Computed values

We ran HSE06-D3(BJ)//r2SCAN+rVV10 on the reaction H* → H(g) (desorption of a radical) at a surface N atom on H-covered InN(000-1) (H on three top atoms in four, 1.30 nm² cell) (remark: not checked against measurements) and found that its desorption energy is 4.79 eV.
When the reaction NH2* → NH2(g) (desorption of a radical) at a surface C atom on 2×1-reconstructed diamond(001) surface, otherwise fully H-terminated (neighbouring C capped by H, 1.01 nm² simulation cell) is calculated with ωB97M-V//r2SCAN+rVV10 (remark: not checked against measurements), the desorption energy is 4.30 eV.
When the reaction Ga(CH3)2* → GaCH3* + CH3(g) (desorption of a radical) at a surface Sb atom on otherwise clean (110)-oriented GaSb surface (1.58 nm² slab cell) is calculated with HSE06-D3(BJ)//r2SCAN+rVV10 (remark: not checked against measurements; includes a rearrangement of the surface), the desorption energy is 2.71 eV.
When the reaction In(CH3)2* → InCH3* + CH3(g) (desorption of a radical) at a surface As atom on otherwise clean (110)-oriented InAs surface (1.57 nm² slab cell) is calculated with HSE06-D3(BJ)//r2SCAN+rVV10 (remark: not checked against measurements; includes a rearrangement of the surface), the desorption energy is 2.48 eV.